Simulation summary

1. bare Si(100) in the p(2×2) buckled-dimer reconstruction, surface Si atom (bonded to 3 Si, and to Br and Ti of the adsorbate; 0.6 Å below the adsorbate-free surface's top heavy atom; one of 2 alike) beside reacted TiBr4 (split into Br3Ti (on Si) and Br (on Si)), surface coverage 0.85 nm⁻²: r2SCAN ΔSCF on r2SCAN+rVV10 geometries (remark: its lab check passed, but had no case like this; other products may be lower) Si 2p3/2 BE (vs. E_vac of the adsorbate-free surface, one-point calibration to experiment) 105.03 eV, EB(Si 2p3/2) − EB(substrate Si 2p3/2) 0.79 eV, Si 2p3/2 CLS in the initial-state approximation, relative to the substrate peak 0.73 eV, core-hole screening contribution to the Si 2p3/2 BE shift relative to the substrate signal 0.06 eV